formula, case, method, remark, result
a-InGaZnO4 model prepared by cooling at 270 K/ps, "O atom (neighbours Ga at 1.83 Å (which has 4 O), In at 2.15 Å (4 O), In at 2.22 Å (6 O), In at 2.31 Å (5 O); 2.43 Å from the defect) at an O vacancy (charge +1; the missing O was bonded to 2 In, 1 Ga and 1 Zn; nearest metals In at 1.9 Å, Zn at 2.3 Å, In at 2.8 Å, Ga at 3.3 Å and Ga at 3.4 Å)", LAK on r2SCAN geometries, not checked against measurements; a learned potential made the glass; it may ionize in a larger cell; this form is never the stable one in HSE06, one-third of the trace of the ¹⁷O hyperfine tensor -92.0 MHz; ¹⁷O hyperfine principal value (smallest in magnitude) -79.0 MHz; intermediate-magnitude principal value of the ¹⁷O hyperfine tensor -80.0 MHz; ¹⁷O hyperfine coupling Azz (largest-magnitude principal value) -118 MHz
methylated a-SiO2 (SiOCH model) with 2.8 Si-CH3 and 1.4 OH per nm², "pyridine adsorbed, 1.45 nm² cell", HSE06-D3(BJ)//r2SCAN+rVV10, not checked against measurements; one patch of a glass that a learned potential made; the slab may have a lower form, "adsorption energy of the intact molecule, negative when bound -0.92 eV"